DFT results

[DFT (r2SCAN)] Mn4CrS8 (R-3m): magnetic moment = 1.4 μB per atom
[r2SCAN+U] Rb2Pu2O7 (P21/c): magnetic moment = 0.0 μB per atom
[DFT (r2SCAN)] CaCu5-type Fe5Th: magnetic moment = 1.9 μB per atom
[DFT (r2SCAN)] Eu5P3O12Cl (#176): magnetic moment = 1.7 μB per atom
[DFT (r2SCAN)] Zn17Ce2 (#166): magnetic moment = 0.0 μB per atom
[DFT (r2SCAN)] ScZr9O20 (P1): magnetic moment = 0.0 μB per atom
[DFT (r2SCAN)] CoPd6Zn5 (Immm): magnetic moment = 0.2 μB per atom
[DFT (r2SCAN)] Ni3CoSi2 (#72): magnetic moment = 0.0 μB per atom
[r2SCAN+U+rVV10] CsRbMnBr4 (P21/m): magnetic moment = 0.0 μB per atom
[DFT (r2SCAN)] Pt4NiBa2Ge3 (#115): magnetic moment = 0.0 μB per atom
[r2SCAN+rVV10] CeH2I3 (#2): magnetic moment = 0.2 μB per atom
[DFT (r2SCAN)] Ni3Co3Si2 (#160): magnetic moment = 0.7 μB per atom
[DFT (r2SCAN)] ZnLaBa2 (#99): magnetic moment = 0.0 μB per atom
[r2SCAN+U] Mn2MgAg2O6 (#148): magnetic moment = 0.5 μB per atom
[r2SCAN+U+rVV10] TiSrCsI6 (#1): magnetic moment = 0.1 μB per atom
[DFT (r2SCAN)] Mg2Pd6Pt (P42/mnm): magnetic moment = 0.1 μB per atom